* cubic Sc2O3 (Ia-3), Mo incorporated on the Sc sublattice, on the 8a site with 6 O neighbours at a mean 2.12 Å: DFT (r2SCAN) distance from the Mo atom to its nearest neighbour, O (charge -2) 2.18 Å, displacement of the Mo atom from the lattice site (charge -2) 0.31 Å